With ωB97M-V//ωB97X-D3(BJ), we obtain for the product complex (PC) for the ligand exchange MoF5(g) + SiH2Cl2(g) → MoHF4(g) + SiHCl2F(g) (doublet) (remark: not checked against measurements) a relative enthalpy at 298 K (vs. separated reactants) of -81.8 kJ mol⁻¹.
Calculations on the gas-phase adduct of MoCl5 with CH3CH2OH preceding protonolysis to Mo(CH3CH2O)Cl4 and HCl (doublet) with PBE0-D3(BJ)//ωB97X-D3(BJ) (remark: not checked against measurements) yield a relative enthalpy at 298 K (vs. separated reactants) of -67.8 kJ mol⁻¹.
Calculations on the gas-phase adduct of Hf(OH)3F with H2O preceding protonolysis to Hf(OH)4 and HF (singlet) with PW6B95-D3(BJ)//ωB97X-D3(BJ) (remark: not checked against measurements) yield a relative enthalpy at 298 K (vs. separated reactants) of -52.2 kJ mol⁻¹.
With PW6B95-D3(BJ)//ωB97X-D3(BJ), we obtain for the gas-phase TaHF4···BH3 adduct formed prior to ligand exchange to TaH2F3 and BH2F (singlet) (remark: not checked against measurements) a relative enthalpy at 298 K (vs. separated reactants) of -159.5 kJ mol⁻¹.
With PBE0-D3(BJ)//ωB97X-D3(BJ), we obtain for the product complex (PC) for the ligand exchange Ir(CH3)F5(g) + Al(CH3)3(g) → Ir(CH3)2F4(g) + Al(CH3)2F(g) (quartet) (remark: not checked against measurements; strong spin-orbit coupling is left out) a relative enthalpy at 298 K (vs. separated reactants) of -432.4 kJ mol⁻¹.
Calculations on the reactant complex of the gas-phase protolysis GeH(OH)3 + H2O → Ge(OH)4 + H2 (singlet) with PW6B95-D3(BJ)//ωB97X-D3(BJ) (remark: not checked against measurements) yield a relative enthalpy at 298 K (vs. separated reactants) of -29.7 kJ mol⁻¹.
Calculations on the reactant-side complex on the gas-phase abstraction pathway from Al(C2H5)3 + H to Al(C2H4)(C2H5)2 + H2 (doublet) with PBE0-D3(BJ)//ωB97X-D3(BJ) (remark: not checked against measurements) yield a relative enthalpy at 298 K (vs. separated reactants) of -71.8 kJ mol⁻¹.
Calculations on the gas-phase adduct of Ti(CH3O)2F2 with CH3OH preceding protonolysis to Ti(CH3O)3F and HF (singlet) with PW6B95-D3(BJ)//ωB97X-D3(BJ) (remark: not checked against measurements) yield a relative enthalpy at 298 K (vs. separated reactants) of -41.1 kJ mol⁻¹.
With PBE0-D3(BJ)//ωB97X-D3(BJ), we obtain for the reactant complex of the gas-phase ligand exchange MoHCp(CO)3 + Zn(C2H5)2 → Mo(C2H5)Cp(CO)3 + ZnH(C2H5) (singlet) (remark: not checked against measurements) a relative enthalpy at 298 K (vs. separated reactants) of -23.8 kJ mol⁻¹.
Calculations on the gas-phase adduct of Ta(CH3)3Cl2 with HCOOH preceding protonolysis to Ta(HCOO)(CH3)3Cl and HCl (singlet) with PW6B95-D3(BJ)//ωB97X-D3(BJ) (remark: not checked against measurements) yield a relative enthalpy at 298 K (vs. separated reactants) of -32.5 kJ mol⁻¹.
With PW6B95-D3(BJ)//ωB97X-D3(BJ), we obtain for an intermediate of the gas-phase abstraction MoI4 + CH3 → MoI3 + CH3I (quartet, with both the old and the new bonds, off the path) (remark: not checked against measurements) a relative enthalpy at 298 K (vs. separated reactants) of -49.1 kJ mol⁻¹.
With PW6B95-D3(BJ)//ωB97X-D3(BJ), we obtain for the reactant complex of the gas-phase ligand exchange Sc(N(CH3)2)3 + SiH2Cl2 → Sc(N(CH3)2)2Cl + SiH2ClN(CH3)2 (singlet) (remark: not checked against measurements) a relative enthalpy at 298 K (vs. separated reactants) of -77.8 kJ mol⁻¹.